compound  symmetry  method  remark  formation energy per atom [eV/atom]
Co2ZrBSi  I4mm  HSE06  -  -0.5
ordered LaTa0.5Nb1.5Ru2  C222  PBEsol  -  -0.2
AlPd2Mg2  Immm  PBEsol  -  -0.6
Zr3S2Se4  P-3m1  HSE06  doubtful: it includes the strain energy of another functional's geometry  -1.6
In4B2N4AsP  Cm  PBEsol  -  -0.1
Ti3TaCN  Cm  r²SCAN  -  -1.0
ordered Ba2Sb0.75P0.25  Amm2  LDA  doubtful: it includes the strain energy of another functional's geometry  -0.9
TiNb2Cr  P4/mmm  MS0  -  0.1
YTa2Ru3  P4/mmm  OFR2  -  -0.4
AlIrO4  Cmmm  MS0  -  -1.7
Ga2Al2AsBi3  P3m1  PET-OMat-S (machine-learned potential)  -  0.0
YInSc6N8  R3m  PET-OMat-S+D3(BJ) (machine-learned potential)  -  -1.8
Hf3ScN2S2  P3m1  optB86b-vdW  -  -1.9
Al4NP2As  Amm2  r²SCAN  -  -0.7
ZrOsSn  P-62m  r²SCAN+SOC  doubtful: it includes the strain energy of another functional's geometry  -0.3
CoNi2Ag  R-3m  LDA  doubtful: it includes the strain energy of another functional's geometry  0.2